GGA-PBE run on CoAgIr (100) surface (Imm2), film thickness 6.7 Å finished: net spin moment = 0.90 μB/atom
LDA run on dhcp Co (P63/mmc) finished: net spin moment = 1.56 μB/atom; vs lab value: Co (fcc, Fm-3m): saturation moment per atom 1.7 μB (bulk phase value)
GGA-PBE run on PdNiAu2 (110) surface (P4/mmm), film thickness 6.2 Å finished: net spin moment = 0.20 μB/atom
r²SCAN run on FeNi3B4 (Amm2) finished: net spin moment = 0.18 μB/atom
HSE run on hexagonal gadolinium(III) oxide (0001) surface, film thickness 17.5 Å finished: net spin moment = 2.80 μB/atom
LDA run on O1-cobalt(IV) oxide (P-3m1) finished: net spin moment = 0.24 μB/atom
GGA-PBEsol run on B2 CoFe (110) surface, film thickness 9.9 Å finished: net spin moment = 2.24 μB/atom
GGA-PBE run on iron sesquioxide (0001) surface (R-3c), film thickness 8.8 Å finished: net spin moment = 0.80 μB/atom